formula  space group  theory  result
ordered KTe$_{0.5}$S$_{1.5}$  P$\bar{3}$  r2SCAN+rVV10  smallest principal effective mass of holes 1.60 mₑ; effective hole mass m$_{h}$* along the direction of largest mass 2.51 mₑ; magnitude of the exchange splitting of the valence band edge 0.00 eV; energy separation to the next band at the valence band maximum 0.37 eV
AuLaS$_{3}$Sr  Cmcm  r2SCAN+rVV10  smallest principal effective mass of holes 0.74 mₑ; effective hole mass m$_{h}$* along the direction of largest mass 2.25 mₑ; magnitude of the exchange splitting of the valence band edge 0.00 eV; energy separation to the next band at the valence band maximum 0.04 eV
RbY2AgS4  Cmcm  r2SCAN+rVV10  smallest principal effective mass of holes 0.40 mₑ; effective hole mass m$_{h}$* along the direction of largest mass 5.10 mₑ; magnitude of the exchange splitting of the valence band edge 0.00 eV; energy separation to the next band at the valence band maximum 0.23 eV
rubidium neodymium copper sulfide RbNd2CuS4  No. 63  r2SCAN+rVV10  smallest principal effective mass of holes 0.77 mₑ; effective hole mass m$_{h}$* along the direction of largest mass 6.60 mₑ; magnitude of the exchange splitting of the valence band edge 0.00 eV; energy separation to the next band at the valence band maximum 0.06 eV
ordered Mg$_{0.5}$Cd$_{0.5}$O  P3m1  r²SCAN  smallest principal effective mass of holes 1.71 mₑ; effective hole mass m$_{h}$* along the direction of largest mass 20.98 mₑ; magnitude of the exchange splitting of the valence band edge 0.00 eV; energy separation to the next band at the valence band maximum 0.00 eV
ordered Cd$_{0.75}$Zn$_{0.25}$Se  P$\bar{4}$3m  r2SCAN+rVV10  smallest principal effective mass of holes 0.80 mₑ; effective hole mass m$_{h}$* along the direction of largest mass 0.80 mₑ; magnitude of the exchange splitting of the valence band edge 0.00 eV; energy separation to the next band at the valence band maximum 0.00 eV
lithium nitridoborate  P4$_{2}$/mnm  r2SCAN+rVV10  smallest principal effective mass of holes 1.00 mₑ; magnitude of the exchange splitting of the valence band edge 0.00 eV; energy separation to the next band at the valence band maximum 0.00 eV
CsLaS$_{3}$Zn  Cmcm  r2SCAN+rVV10  smallest principal effective mass of holes 0.83 mₑ; effective hole mass m$_{h}$* along the direction of largest mass 11.4 mₑ; magnitude of the exchange splitting of the valence band edge 0.00 eV; energy separation to the next band at the valence band maximum 0.03 eV
periclase (magnesia)  -  r2SCAN+rVV10  smallest principal effective mass of holes 2.22 mₑ; effective hole mass m$_{h}$* along the direction of largest mass 2.22 mₑ; magnitude of the exchange splitting of the valence band edge 0.00 eV; energy separation to the next band at the valence band maximum 0.00 eV
pyrite-type MgSe$_{2}$  Pa$\bar{3}$  r2SCAN+rVV10  smallest principal effective mass of holes 0.84 mₑ; effective hole mass m$_{h}$* along the direction of largest mass 0.84 mₑ; magnitude of the exchange splitting of the valence band edge 0.00 eV; energy separation to the next band at the valence band maximum 0.40 eV